First-principles data

crystal & space group & case & theory & remark & result \\
\hline
gaseous FeI2(CO)2 & - & name: dicarbonyldiiodoiron & B2GP-PLYP-D3(BJ)//ωB97X-D3(BJ) & a ground state's spin is unsure & electronic energy of the triplet relative to the quintet 0.19 eV \\
CH3Cl* dissociation to CH3* + Cl* at the (110) surface of molybdenum & - & - & harmonic transition-state theory on RPBE//rev-vdW-DF2 & - & log10 of the forward rate constant in s⁻¹ (200 °C) 11.0; log10 of the forward rate constant in s⁻¹ (300 °C) 11.4; log10 of the forward rate constant in s⁻¹ (400 °C) 11.7; log10 of the backward rate constant in s⁻¹ (300 °C, per site at unit coverages) -7.7; log10 of the reaction probability per collision from the gas (300 °C) -4.3 \\
rutile TiO2 with 4 Sc for Ti and 2 O vacancies in 8 formula units & - & lowest arrangement found, stress-free, space group P1, the ideal rutile cell's axes a ≤ b & PBEsol & the same calculation in r2SCAN+rVV10 missed its lab check; the rutile cell is probably only metastable; undoped rutile TiO2 comes out much too soft & soft-mode frequency along a 84 cm-1; soft-mode frequency along b 296 cm-1; soft-mode frequency along c 289 cm-1; soft-mode share of the ionic permittivity along a 0.23; soft-mode share of the ionic permittivity along b 0.17; soft-mode share of the ionic permittivity along c 0.12 \\
gas-phase dissociative electron attachment e⁻ + BCpCl2 → BCl2⁻ + Cp & - & - & ωB97M-V//ωB97X-D3(BJ) & not checked against measurements & thermochemical threshold energy at 0 K 2.26 eV \\
a-SiO2 (4.1 OH/nm²) & - & reaction O-[C4H12NSi]* + WCl5 → O-WCl4* + [C4H12NSi]Cl at a full inhibitor layer of bis(dimethylamino)dimethylsilane (bound by SiMe2(NMe2)2 + H* → SiC4H12N* + C2H7N; 2.1 per nm²), less one molecule per cell,, 1.45 nm² surface unit cell, gas-phase pressure of 10 Pa & transition-state theory on HSE06-D3(BJ)//r2SCAN+rVV10 & not checked against measurements; one patch of a glass that a learned potential made; the reference layer relaxed to a lower form; the slab has a lower form; with estimated vibrations & log10 of the net rate per site in s⁻¹, ignoring competing reactions (250 °C) -13.7; log10 of the net rate per site in s⁻¹, ignoring competing reactions (400 °C) -10.8; log10 of the net rate per site in s⁻¹, ignoring competing reactions (550 °C) -8.9 \\
SiO2 on 4H-SiC(11-20) & - & O atom (bonded to 2 Si at 1.60 Å with an angle of 139°; 4.9 Å into the amorphous SiO2 from the interface) in a stack & HSE06 & one small model of the interface & intrinsic-atomic-orbital (IAO) charge of O (ground state) -0.92 e \\
HfF4(100) & - & reaction Hf* + 4 F* + 2 HCl(g) → Hf vacancy + HfF2Cl2(g) + 2 HF(g) at a top Hf atom (originally bonded to 6 F), 1.52 nm² cell & HSE06-D3(BJ)//r2SCAN+rVV10 & r2SCAN+rVV10 missed its lab check on which materials etch & overall reaction energy per atom removed 3.48 eV \\
third transition state in the aqueous cleavage of the Si-Si bond of SiH-Si across the dimer of a nine-atom cage cut from Si(100) and capped with H (a cluster model of silicon) by HF2⁻ & - & 3 further explicit waters, etchant at 1 mol/L, associative path; at this point: H transfer & B3LYP-D4/C-PCM & - & Si-Si distance (bond to the leaving group) 4.270 Å; magnitude of the imaginary frequency 414 cm-1 \\
transition state of the gas-phase reaction MoOCl4 + Si(OH)(OSiH3)3 → Mo(OSi(OSiH3)3)(OH)Cl4 & - & singlet path; second reactant: a molecular model of a lone silanol; surface modeled: silica & ωB97X-V & - & magnitude of the imaginary frequency 1165 cm-1; total Hirshfeld charge on the first reactant's atoms 0.11 e \\
the reaction SiCH3* + H* → CH4* + Si* on Si-terminated IrSi(011) (axes b < a < c) & - & - & r2SCAN+rVV10//rev-vdW-DF2 & not checked against measurements & reaction energy (each species adsorbed separately) 0.62 eV \\
cleavage of cyclo[CH(SiI)CHCHCHCH]* to give C5H5* and SiI* over Si-terminated PtSi(011) (unit cell with b < a < c) & - & - & RPBE//rev-vdW-DF2 & - & activation barrier from the adsorbed reactant 0.59 eV \\
gaseous In(C2H5)(CH3)2 & - & - & ωB97X-D3(BJ) & - & dipole moment 0.13 D \\
bare wurtzite ZnO(10-10) & - & N atom (in C3H8N; bonded to 2 C, and to 2 Zn of the surface) of the adsorbed product of the step Hf(NEtMe)4 → Hf(NEtMe)3* + NEtMe*, coverage 0.75 per nm² & r2SCAN on r2SCAN+rVV10 geometries & the product may have lower forms & Bader charge of N (ground state) -1.19 e; Bader charge of N (with the core hole, counting its charge) -1.17 e; adsorbate's gain of Bader electrons with the core hole (which overstates the charge transfer) 0.34 \\
gas-phase reaction Y(acac)3 → Y(acac)2 + acac & - & acac: acetylacetonato & a collision-limit estimate on ωB97M-V//PBE0-D3(BJ) & not checked against measurements; the functionals disagree widely & log10 of an upper bound on the high-pressure rate constant in s⁻¹ (200 °C) -39.7; log10 of an upper bound on the high-pressure rate constant in s⁻¹ (300 °C) -29.1; log10 of an upper bound on the high-pressure rate constant in s⁻¹ (400 °C) -21.7 \\
amorphous Si4O5N2 & - & reaction Si-O + H2O → Si-OH + H-O of one molecule with one Si-O bond, at one 1.62 Å bond picked as typical, with the attacked Si bonded to 4 O, and the leaving O to 2 Si at an angle of 128° to the bond & PBE0-D3(BJ) on r2SCAN+rVV10 geometries & the same calculation in r2SCAN+rVV10 missed its lab check on reaction energies; a learned potential made the glass; other bonds change too & reaction energy (from the free gas and the empty glass, negative if favourable) 0.58 eV \\
amorphous InGaZnO4 of low density (4.75 g/cm³) & - & O atom (bonded to 1 In, 1 Ga and 2 Zn; 2.91 Å from the defect) at an O vacancy holding two H (charge 0; as two H on metals; the missing O was bonded to 2 In and 1 Zn; nearest metals In at 2.1 Å, In at 2.5 Å, Zn at 2.5 Å, Zn at 2.6 Å and Zn at 3.7 Å) & LAK on r2SCAN geometries & such values missed their lab check; a learned potential made the glass & quadrupole coupling C_Q of ¹⁷O 2.87 MHz \\
a-InGaZnO (In:Ga:Zn = 10:1:1) with one O atom replaced by N & - & at an O site with original In–O bond lengths of 2.01, 2.12 and 2.14 Å, E_F at the CBM, referenced to ½N2 and ½O2 & DD-PBE0 & a learned potential made the glass; not checked against measurements, and a related check on crystals missed; a single hole may be bound too weakly; one site in one model & formation energy (charge 0) 4.73 eV \\
Si & - & substitutional molybdenum (Mo_Si), charge 0, spin 1, about Td symmetry, nucleus: Si with 4 Si at 2.35 to 2.36 Å, 3.89 Å from the atom with the most spin, mean of 12 alike & r2SCAN on HSE06 geometries & - & net spin on the atom (in its Voronoi cell) 0.017 electrons \\
a-InGaO (In:Ga = 1:5) & - & O atom (bonded to 2 In and 2 Ga at 1.95 to 2.27 Å), pristine structure from quench run 1 & r2SCAN with semicore states & such values missed their lab check; a learned potential made the glass & quadrupole coupling C_Q of ¹⁷O 3.26 MHz \\
4H-SiC & - & silicon-site nickel (Ni_Si), 4H, q = -2, S = 1, Si(h) site, approx. C_3v & HSE06 & - & net spin on all the C atoms 0.34 electrons; net spin on all the Ni atoms 1.55 electrons; net spin on all the Si atoms 0.10 electrons \\
hydrogenated amorphous silicon nitride (SiN:H) with 20% H (modelled as Si44N62H26) & - & reaction Si-H + H2 → Si-H + H2 of one molecule with one Si-H bond, at one 1.47 Å bond picked as typical, with the attacked Si bonded to 1 H and 3 N, and the leaving H to 1 Si & r2SCAN on r2SCAN+rVV10 geometries & not checked against measurements; the glass is a bond-switching model & energy of the molecule beside the bond before it reacts (relative to the free gas and the empty glass) 0.07 eV \\
monoclinic ZrO2 & P21/c & oxygen-site fluorine (F_O), charge +1, on the O site with 3 Zr at 2.05 to 2.16 Å, atom: O with 4 Zr at 2.12 to 2.30 Å, 4.3 Å from the defect & PBEsol ΔSCF on r2SCAN geometries & such values missed their lab check & core-level O 1s binding-energy shift (relative to the same site in the perfect crystal) 0.39 eV; core-level O 1s binding-energy shift (relative to the mean over O's sites in the perfect crystal) 0.61 eV \\
non-crystalline In–Ga–Zn oxide with [In]:[Ga]:[Zn] = 2:1:1 & - & In atom (neighbours O at 2.00, 2.07, 2.12, 2.16 and 2.39 Å; nearest metal In at 3.19 Å; 2.89 Å from the defect) at interstitial H (charge 0; as H on metal; nearest metals Ga at 1.9 Å, Zn at 2.6 Å, Ga at 2.7 Å, Ga at 2.8 Å and In at 2.9 Å) & r2SCAN & a learned potential made the glass; this method's Ga and In couplings were 30 to 70% too small in two measured radicals; the isotropic part lacks core polarization; this form is never the stable one in HSE06 & isotropic ¹¹⁵In hyperfine coupling -30.1 MHz; principal ¹¹⁵In hyperfine value (smallest in size) -29.6 MHz; principal ¹¹⁵In hyperfine value (middle in size) -30.2 MHz; principal ¹¹⁵In hyperfine value (largest in size) -30.7 MHz \\
amorphous Ga-Zn oxide (Ga:Zn = 5:1) & - & O atom (bonded to 2 Ga and 1 Zn; 3.66 Å from the defect) at an O vacancy holding one H (charge -1; as H on metal; the missing O was bonded to 3 Ga; nearest metals Ga at 1.6 Å, Ga at 1.8 Å, Ga at 2.1 Å, Ga at 3.4 Å and Ga at 3.4 Å) & r2SCAN & such values missed their lab check; a learned potential made the glass; metals trap two of the electrons, and in HSE06 such forms are almost never as stable as charge +1 & quadrupole coupling C_Q of ¹⁷O 5.22 MHz; field-gradient asymmetry η 0.43 \\